An In atom (bonded to 6 O; 3.74 Å from the defect) at interstitial H (charge -1; as H on metal; nearest metals Zn at 1.8 Å, In at 1.8 Å, In at 2.6 Å, In at 3.2 Å and Ga at 3.3 Å) in a-InGaZnO4 was studied in HSE06 on r²SCAN geometries (remark: such values missed their lab check, which had only other elements; a learned potential made the glass; usually not the lowest form at this charge; includes a lasting rearrangement of the glass), where its ¹¹⁵In C_Q equals -230 MHz.